{"compound": "tetragonal zirconium dihydride (101)/tetragonal Sr3Ti2O7(001) stack", "method": "r²SCAN+rVV10", "shortest distance across [Å]": 2.05, "interface dipole [eV]": 2.46}
{"compound": "cubic iridium(111)/orthorhombic Sr2PdO3(001) stack", "method": "r²SCAN+rVV10", "shortest distance across [Å]": 3.04, "interface dipole [eV]": 2.66}
{"compound": "tetragonal tungsten disilicide (101)/monoclinic vanadium pentoxide (001) stack", "method": "r²SCAN+rVV10", "shortest distance across [Å]": 1.65, "interface dipole [eV]": -2.03}
{"compound": "hexagonal NdGa2(10-11)/hexagonal lanthanum fluoride selenide (10-12) stack", "method": "r²SCAN+rVV10", "shortest distance across [Å]": 2.44, "interface dipole [eV]": 1.10}
{"compound": "cubic AuZn(111)/orthorhombic dysprosium chloride (010) stack", "method": "r²SCAN+rVV10", "shortest distance across [Å]": 2.96, "interface dipole [eV]": 0.52}
{"compound": "cubic titanium nitride (100)/orthorhombic indium(I) bromide (010) stack", "method": "r²SCAN+rVV10", "shortest distance across [Å]": 3.06, "interface dipole [eV]": -0.32}
{"compound": "cubic PtAl(100)/cubic rubidium iodide (100) stack", "method": "r²SCAN+rVV10", "shortest distance across [Å]": 2.97, "interface dipole [eV]": 1.44}
{"compound": "cubic vanadium nitride (100)/orthorhombic strontium pyrotantalate (010) stack", "method": "r²SCAN+rVV10", "shortest distance across [Å]": 2.06, "interface dipole [eV]": 0.59}
{"compound": "hexagonal chromium aluminum carbide (0001)/cubic gallium antimonide (110) stack", "method": "r²SCAN+rVV10", "shortest distance across [Å]": 2.44, "interface dipole [eV]": 0.38}
{"compound": "hexagonal Ti2AlN(0001)/tetragonal InGaSb2(100) [zincblende (110)] stack", "method": "r²SCAN+rVV10", "shortest distance across [Å]": 2.52, "interface dipole [eV]": 0.61}
{"compound": "cubic TiRe(110)/orthorhombic dicalcium germanide (100) stack", "method": "r²SCAN+rVV10", "shortest distance across [Å]": 2.57, "interface dipole [eV]": 2.79}
{"compound": "cubic cobalt(100)/rhombohedral magnesium cyanamide (01-12) stack", "method": "r²SCAN+rVV10", "shortest distance across [Å]": 2.06, "interface dipole [eV]": 1.00}
{"compound": "cubic indium monotelluride (100)/cubic ruthenium monosilicide (100) stack", "method": "r²SCAN+rVV10", "shortest distance across [Å]": 2.65, "interface dipole [eV]": -0.40}
{"compound": "cubic aluminum(110)/orthorhombic V2MoO8(010) stack", "method": "r²SCAN+rVV10", "shortest distance across [Å]": 1.87, "interface dipole [eV]": -1.83}
{"compound": "cubic YZn(100)/orthorhombic strontium stannate (010) stack", "method": "r²SCAN+rVV10", "shortest distance across [Å]": 2.10, "interface dipole [eV]": -0.19}
{"compound": "cubic yttrium phosphide (100)/orthorhombic yttrium scandate (001) stack", "method": "r²SCAN+rVV10", "shortest distance across [Å]": 2.24, "interface dipole [eV]": 0.10}